Simulation summary

the product complex of the gas-phase reaction Hf(MeCp)2(CH3)2 + Si(NH2)4 → Hf(MeCp)(CH3)2(NH2) + Si(NH2)3(cyclo[C(CH3)CHCHCHCH]) (singlet; second reactant: a molecular model of an amino group; surface modeled: silicon nitride) was studied in ωB97X-D3(BJ), where its separation of the silicon and carbon atoms between which the reaction forms a bond equals 2.01 Å and its Mayer bond order (MBO) of the Si–C bond created during the reaction equals 0.80.

Within ωB97X-D3(BJ), the transition state of the gas-phase ligand exchange Ru(CH2CHCH2)2(cod) + SiH2Cl2 → Ru(CH2CHCH2)(cod)Cl + SiH2ClCH2CHCH2 (singlet path; cod: 1,5-cyclooctadiene) is found to have a bond-forming Si···C distance of 2.22 Å and a Mayer bond order of the forming Si-C bond of 0.58.

the gas-phase formation of Si(CH<sub>2</sub>CH<sub>3</sub>)<sub>3</sub>(CH<sub>3</sub>) and Zn(C<sub>2</sub>H<sub>5</sub>)(CH<sub>3</sub>) from Si(CH<sub>2</sub>CH<sub>3</sub>)<sub>2</sub>(CH<sub>3</sub>)<sub>2</sub> and Zn(C<sub>2</sub>H<sub>5</sub>)<sub>2</sub> via ligand exchange was studied in ωB97X-D3(BJ), where its length of the newly formed Si–C bond in the first product equals 1.88 Å, its Mayer bond order (MBO) of the newly formed Si–C bond in the first product equals 1.08, its partial atomic charge (Hirshfeld) on Si in product 1 equals 0.37 e, its interatomic distance R(Zn-C) of the newly created bond in the second product equals 1.94 Å, its Mayer bond order (MBO) of the newly formed Zn–C bond in the second product equals 1.01 and its Hirshfeld charge on Zn in the second product equals 0.48 e.

the second intermediate in the aqueous cleavage of the Si-C bond of SiF3-CH2F (a cluster model of a low-k film, as made or after a plasma) by acid hydrolysis with H3O⁺ (3 further explicit waters, etchant at 1 mol/L, associative path; at this point: adduct) was studied in B3LYP-D4/C-PCM, where its d(Si–C) for the bond to the leaving group equals 1.890 Å, its silicon–oxygen distance in the new bond equals 1.691 Å and its entering group–reaction centre–leaving group bond angle equals 123 deg.